Q: What does r2SCAN+U give for Mg4VO5 (I4/m)?
A: The mean phonon frequency (Mg) is 342 cm-1, the mean phonon frequency (V) is 289 cm-1 and the mean phonon frequency (O) is 445 cm-1.

Task: estimate the r2SCAN+rVV10 result for AgCuCdSnSe4 (I-4).
Answer: mean phonon frequency 128 cm-1, Debye temperature of the mean phonon frequency 245 K, widest phonon gap 21 cm-1, zero point energy 23.7 meV/atom and isochoric specific heat at 298 K 0.267 J/(g K)

Q: What does DFT (r2SCAN) give for BaErAgS3 (C2/m)?
A: The mean phonon frequency (Ag) is 59 cm-1, the mean phonon frequency (Ba) is 94 cm-1, the mean phonon frequency (Er) is 99 cm-1 and the mean phonon frequency (S) is 217 cm-1.

Q: What does DFT (r2SCAN) give for Ba2ZnSc(BO3)3 (P-1)?
A: The mean phonon frequency (Ba) is 102 cm-1, the mean phonon frequency (Zn) is 178 cm-1, the mean phonon frequency (Sc) is 288 cm-1, the mean phonon frequency (B) is 895 cm-1 and the mean phonon frequency (O) is 474 cm-1.

Q: What does DFT (r2SCAN) give for Ba2ErCu3O6 (P4/mmm)?
A: The mean phonon frequency is 263 cm-1, the Debye temperature of the mean phonon frequency is 505 K, the widest phonon gap is 0 cm-1, the zero point energy is 48.9 meV/atom and the isochoric specific heat at 298 K is 0.349 J/(g K).

Q: What does DFT (r2SCAN) give for AgCd2GaS4 (I-42m)?
A: The mean phonon frequency (Ag) is 67 cm-1, the mean phonon frequency (Cd) is 98 cm-1, the mean phonon frequency (Ga) is 181 cm-1 and the mean phonon frequency (S) is 256 cm-1.

Q: What does DFT (r2SCAN) give for CaMo6S8 (R-3)?
A: The mean phonon frequency (Ca) is 104 cm-1, the mean phonon frequency (Mo) is 208 cm-1 and the mean phonon frequency (S) is 265 cm-1.

Q: What does r2SCAN+U give for SrFeF5 (C2/c)?
A: The mean phonon frequency (Sr) is 145 cm-1, the mean phonon frequency (Fe) is 283 cm-1 and the mean phonon frequency (F) is 266 cm-1.

Q: What does DFT (r2SCAN) give for CdSiAsP (I2_12_12_1)?
A: The mean phonon frequency (Cd) is 100 cm-1, the mean phonon frequency (Si) is 341 cm-1, the mean phonon frequency (As) is 181 cm-1 and the mean phonon frequency (P) is 293 cm-1.

Task: estimate the DFT (r2SCAN) result for lithium europium tetraphosphate (LiEuP4O12) (C2/c).
Answer: mean phonon frequency (Li) 407 cm-1, mean phonon frequency (Eu) 123 cm-1, mean phonon frequency (P) 639 cm-1 and mean phonon frequency (O) 528 cm-1

Task: estimate the DFT (r2SCAN) result for ZnTe6O13 (R-3).
Answer: mean phonon frequency (Zn) 150 cm-1, mean phonon frequency (Te) 175 cm-1 and mean phonon frequency (O) 404 cm-1

Q: What does DFT (r2SCAN) give for K3Gd(PO4)2 (P21/m)?
A: The mean phonon frequency (K) is 141 cm-1, the mean phonon frequency (Gd) is 129 cm-1, the mean phonon frequency (P) is 642 cm-1 and the mean phonon frequency (O) is 477 cm-1.

Q: What does DFT (r2SCAN) give for D024 HfPt3 (P63/mmc)?
A: The mean phonon frequency (Hf) is 123 cm-1 and the mean phonon frequency (Pt) is 121 cm-1.

Q: What does DFT (r2SCAN) give for MnP-type zirconium monotelluride (Pnma)?
A: The mean phonon frequency (Zr) is 153 cm-1 and the mean phonon frequency (Te) is 126 cm-1.

Task: estimate the r2SCAN+U result for CdCrF6 (R-3).
Answer: mean phonon frequency (Cd) 123 cm-1, mean phonon frequency (Cr) 381 cm-1 and mean phonon frequency (F) 297 cm-1

Task: estimate the DFT (r2SCAN) result for Sc4Co7Ge6 (Im-3m).
Answer: mean phonon frequency 205 cm-1, Debye temperature of the mean phonon frequency 393 K, widest phonon gap 0 cm-1, zero point energy 38.1 meV/atom and isochoric specific heat at 298 K 0.378 J/(g K)